gaseous GeH2(NHMe2)⁻, doublet, in loosely held pieces, anion of: (dimethylamine)dihydridogermanium | ωB97X-D3(BJ) | shortest Ge–H distance 1.620 Å | Ge-N internuclear distance 3.872 Å
gaseous GeH3(NEt2) | PBE0-D3(BJ) | shortest centre–ligand Ge–H bond length 1.527 Å | longest center-to-ligand Ge-H distance 1.540 Å | Ge-N bond length (central atom to ligand) 1.840 Å | intrinsic atomic orbital (IAO) charge of the central Ge atom 0.60 e | Bader charge of the central Ge atom 1.59 e
gaseous GeH2(C2H4)⁻, doublet, rearranged, anion of: (ethylene)dihydridogermanium | ωB97X-D3(BJ) | shortest Ge–H distance 1.606 Å | shortest Ge–C distance 2.102 Å
gaseous GeH3(NEtMe) | PBE0-D3(BJ) | shortest centre–ligand Ge–H bond length 1.527 Å | longest center-to-ligand Ge-H distance 1.543 Å | Ge-N bond length (central atom to ligand) 1.836 Å | intrinsic atomic orbital (IAO) charge of the central Ge atom 0.62 e | Bader charge of the central Ge atom 1.60 e
gaseous GeH3(OH) | PBE0-D3(BJ) | shortest centre–ligand Ge–H bond length 1.521 Å | longest center-to-ligand Ge-H distance 1.532 Å | Ge-O bond length (central atom to ligand) 1.780 Å | intrinsic atomic orbital (IAO) charge of the central Ge atom 0.76 e | Bader charge of the central Ge atom 1.68 e
gaseous GeH2(OH), name: dihydrido(hydroxo)germanium | ωB97X-D3(BJ) | shortest center-to-ligand Ge-H distance 1.542 Å | longest Ge–H distance from the central atom to a ligand 1.553 Å | Ge-O internuclear distance 1.787 Å | H-Ge-H bond angle 112 ° | smallest angle between Ge–H and Ge–O bonds at the same Ge atom 104 ° | largest hydrogen–germanium–oxygen bond angle 109 °
gaseous GeH3(vinyl)⁺, doublet, cation of: vinylgermane | ωB97X-D3(BJ) | shortest center-to-ligand Ge-H distance 1.519 Å | longest Ge–H distance from the central atom to a ligand 1.528 Å | distance from the germanium centre to a ligand carbon atom 2.040 Å | smallest angle between Ge–C and Ge–H bonds at the same Ge atom 98 ° | largest carbon–germanium–hydrogen bond angle 105 ° | min ∠H-Ge-H 115 °
gaseous GeH3(OEt) | PBE0-D3(BJ) | shortest centre–ligand Ge–H bond length 1.522 Å | longest center-to-ligand Ge-H distance 1.533 Å | Ge-O bond length (central atom to ligand) 1.775 Å | intrinsic atomic orbital (IAO) charge of the central Ge atom 0.75 e | Bader charge of the central Ge atom 1.68 e
gaseous GeH3(OMe)⁻, doublet, anion of: methoxygermane | ωB97X-D3(BJ) (remark: the ion is at best metastable) | shortest center-to-ligand Ge-H distance 1.565 Å | longest Ge–H distance from the central atom to a ligand 1.673 Å | Ge-O internuclear distance 1.993 Å | min ∠H-Ge-H 97 ° | widest H–Ge–H angle 106 ° | smallest angle between Ge–H and Ge–O bonds at the same Ge atom 91 °